harmonic transition-state theory on rev-vdW-DF2 predicts that the reaction (Cp)* → cyclo[CCHCHCHCH]* + H* on Ru(0001) (remark: this method missed its lab check on barriers) has a log10 of the forward rate constant in s⁻¹ at 200 °C of 5.0, a log10 of the forward rate constant in s⁻¹ at 300 °C of 6.4, a log10 of the forward rate constant in s⁻¹ at 400 °C of 7.4 and a lg(k_rev/s⁻¹) at 300 °C, site-normalised, unit coverages of 8.5.
harmonic transition-state theory on RPBE//rev-vdW-DF2 predicts that the Langmuir–Hinshelwood step cyclo[C(CHCH)CCHCHCH](a) + O(a) → cyclo[C(CCH)CCHCHCH](a) + OH(a) over Rh(211) has a base-10 logarithm of the per-site forward rate constant in s⁻¹ at 200 °C and unit coverages of -0.7, a base-10 logarithm of the per-site forward rate constant in s⁻¹ at 300 °C and unit coverages of 1.8, a base-10 logarithm of the per-site forward rate constant in s⁻¹ at 400 °C and unit coverages of 3.6 and a lg(k_rev/s⁻¹) at 300 °C, site-normalised, unit coverages of -1.1.
harmonic transition-state theory on RPBE//rev-vdW-DF2 predicts that scission of SiH2I2* into SiHI2* and H* on the (011) face of IrSi terminated by Si (axes b < a < c) (remark: it probably has a faster way to split; the reactant is unbound in this method, so this means little) has a log10 of the forward rate constant in s⁻¹ at 200 °C of 12.5, a log10 of the forward rate constant in s⁻¹ at 300 °C of 12.5 and a log10 of the forward rate constant in s⁻¹ at 400 °C of 12.4.
harmonic transition-state theory on r2SCAN+rVV10//rev-vdW-DF2 predicts that the reaction Mo(PhEt)2* → Mo(PhEt)* + PhEt* on Mo(110) (PhEt: ethylbenzene) (remark: the same calculation in rev-vdW-DF2 missed its lab check on barriers; the path may rise further; only an estimate, as no saddle converged) has a log10 of the forward rate constant in s⁻¹ at 200 °C of 2.1, a log10 of the forward rate constant in s⁻¹ at 300 °C of 3.8, a log10 of the forward rate constant in s⁻¹ at 400 °C of 5.1, a lg(k_rev/s⁻¹) at 300 °C, site-normalised, unit coverages of -28.1 and a log10 γ at 300 °C, γ = reaction probability per gas-surface collision of 0.0.